Simulation summary

- α-quartz SiO$_2$(10$\bar{1}$0) with a vicinal silanol density of 7.6 nm⁻², etch step (*O)3Si(OH) + HF(g) + HF(g) → (*O)2SiF(OH) + *OH + HF(g) (HF breaking the Si-O back bond, with a second HF as the proton's relay), computational cell spanning 1.31 nm² in the surface plane: r2SCAN+rVV10 highest occupied level of the slab (before the step, relative to vacuum) -8.50 eV, lowest unoccupied level of the slab (before the step, relative to vacuum) -2.06 eV, highest occupied level of the slab (after the step, with any gaseous product gone, relative to vacuum) -8.36 eV, lowest unoccupied level of the slab (after the step, with any gaseous product gone, relative to vacuum) -1.97 eV
- bixbyite In$_2$O$_3$, silver incorporated on the indium sublattice (Ag$_{In}$), charge -1, spin 1/2, on the In site with 6 O at a mean 2.19 Å, about C2 symmetry, nucleus: In with 6 O at 2.15 to 2.19 Å, 3.75 Å from the atom with the most spin, mean of 2 alike: PBEsol on HSE06 geometries quadrupole coupling eQVzz/h of ¹¹⁵In 158 MHz, net spin on the atom (in its Voronoi cell) 0.002 electrons